First-principles data

Formula  Functional  Remark  Gibbs free energy change on adsorption (harmonic) at 200 °C and 10 Pa [eV]  Gibbs free energy change on adsorption (harmonic) at 300 °C and 10 Pa [eV]  Gibbs free energy change on adsorption (harmonic) at 400 °C and 10 Pa [eV]
CH3I adsorbed on θ-CuAl2(101) (Al/Cu-terminated)  r2SCAN+rVV10//rev-vdW-DF2  the same calculation in rev-vdW-DF2 missed its lab check on binding energies  0.65  0.86  1.06